Within HSE06 hybrid DFT, Au3InSb2 [I4/mmm] (remark: doubtful: it includes the strain energy of another functional's geometry) is found to have a ΔE$_f$ of -0.1 eV/atom.
Within optB88-vdW, CaCuAuSn2 [P2/m] (1 + 1 superlattice) (remark: doubtful: it includes the strain energy of another functional's geometry) is found to have a ΔE$_f$ of -0.3 eV/atom.
Fe$_2$CoGa$_4$ [I4/mmm] was studied in DFT (PBEsol), where its ΔE$_f$ equals -0.2 eV/atom.
Nb$_2$Fe [I4/mmm] was studied in RPA@PBEsol (remark: doubtful: it includes the strain energy of another functional's geometry), where its ΔE$_f$ equals 0.0 eV/atom.
Ta$_5$Nb$_5$Mn$_2$ [Pmma] (2/2 superlattice) was studied in r2SCAN meta-GGA, where its ΔE$_f$ equals 0.1 eV/atom.
Within PET-MAD-S 1.6 (machine-learned potential), Mo4AlRuN2 [P-6m2] (1 + 1 superlattice) is found to have a ΔE$_f$ of -0.3 eV/atom.
Within DFT (PBEsol), Hf$_2$ZnN [R$\bar{3}$m] is found to have a ΔE$_f$ of -1.1 eV/atom.
Within MACE-MPA-0 (machine-learned potential), CuAgAl$_2$O$_4$ [R$\bar{3}$m] (2/2 superlattice) is found to have a ΔE$_f$ of -2.1 eV/atom.
CsHTe [P21/m] was studied in r2SCAN meta-GGA, where its ΔE$_f$ equals -0.7 eV/atom.
Within DFT-LDA, Ti$_2$AgAu [Pmm2] (3/3 superlattice) (remark: doubtful: it includes the strain energy of another functional's geometry) is found to have a ΔE$_f$ of -0.2 eV/atom.
NbWFe$_2$Co$_8$ [P$\bar{4}$m2] (1/1 superlattice) was studied in DFT (PBEsol), where its ΔE$_f$ equals 0.0 eV/atom.
Ta2NbMo3 [R-3m] was studied in r²SCAN+SOC (remark: doubtful: it includes the strain energy of another functional's geometry), where its ΔE$_f$ equals 0.0 eV/atom.
Cu2 Mo1 Ta1 Ti2 [P4mm, #99] ((1,1) superlattice) was studied in MS0 (remark: doubtful: it includes the strain energy of another functional's geometry), where its ΔE$_f$ equals -0.2 eV/atom.
Within DFT (PBEsol), Hf$_2$Ni$_8$AgHg [Pmn2$_1$] (2/2 superlattice) is found to have a ΔE$_f$ of -0.4 eV/atom.
Pd6SnPb [Fm-3m] (1 + 1 superlattice) was studied in r2SCAN meta-GGA, where its ΔE$_f$ equals -0.4 eV/atom.
Within r2SCAN meta-GGA, Ta$_2$AsP [Pmm2] (2/2 superlattice) is found to have a ΔE$_f$ of -0.8 eV/atom.
Co$_2$Zn$_2$SnGe [Amm2] (1/1 superlattice) was studied in DFT (PBEsol), where its ΔE$_f$ equals -0.1 eV/atom.
Within r2SCAN meta-GGA, SrEu$_2$Bi$_2$ [P$\bar{3}$m1] is found to have a ΔE$_f$ of -1.1 eV/atom.
Ru$_3$AsP [P3m1] (3/3 superlattice) was studied in r2SCAN meta-GGA, where its ΔE$_f$ equals -0.3 eV/atom.
Within r2SCAN meta-GGA, Zr$_2$WSiGe [P2/m] (4/4 superlattice) is found to have a ΔE$_f$ of -0.7 eV/atom.
CoIn$_2$ [P4/mmm] was studied in DFT-LDA (remark: doubtful: it includes the strain energy of another functional's geometry), where its ΔE$_f$ equals -0.1 eV/atom.
ZrNb$_2$MoS$_8$ [Cm] was studied in DFT-LDA (remark: doubtful: it includes the strain energy of another functional's geometry), where its ΔE$_f$ equals -1.4 eV/atom.
Within DFT (PBEsol), TaVPd [P2$_1$/m] (2/2 superlattice) is found to have a ΔE$_f$ of -0.2 eV/atom.
Co2TeSeS2 [No. 6] ((1,1) superlattice) was studied in MACE-MPA-0 (machine-learned potential), where its ΔE$_f$ equals -0.3 eV/atom.
In2H2SeS [P1] (1 + 1 superlattice) was studied in r²SCAN+D3(BJ), where its ΔE$_f$ equals -0.4 eV/atom.
Within MS-B86bl, Ge2SnPbC2 [Imm2] (1 + 1 superlattice) (remark: doubtful: it includes the strain energy of another functional's geometry) is found to have a ΔE$_f$ of 0.8 eV/atom.
Within optPBE-vdW, Cr$_2$HfZrTa$_2$C$_6$ [Pmm2] (1/1 superlattice) (remark: doubtful: it includes the strain energy of another functional's geometry) is found to have a ΔE$_f$ of -0.5 eV/atom.
Within OFR2, MgZnSi [P4$_2$/mmc] (1/1 superlattice) is found to have a ΔE$_f$ of 0.0 eV/atom.
BaSrOTe [Pma2] (2/2 superlattice) was studied in GAM, where its ΔE$_f$ equals -1.9 eV/atom.
Within DFT (PBEsol), VAg$_2$ [C2/m] is found to have a ΔE$_f$ of 0.3 eV/atom.
Fe$_6$AlGa [P4/mmm] (1/1 superlattice) was studied in WC, where its ΔE$_f$ equals -0.2 eV/atom.
Nb$_4$Pt [R$\bar{3}$m] was studied in RPA@r²SCAN, where its ΔE$_f$ equals -0.2 eV/atom.